[GLLB-SC] C14H12Cl6Si2 [P-1, triclinic]: theoretical band gap Eg = 6.3 eV
[HSE06 hybrid DFT] FePt2Ni [P4/mmm, tetragonal], +0.75% isotropic strain within the (001) plane: mean density of states in a window of roughly ±0.2 eV centred on EF = 0.255 states/eV per atom, spin polarization near EF = -40.64 %, highest spin magnetic moment among all atomic sites = 3.746 μ_B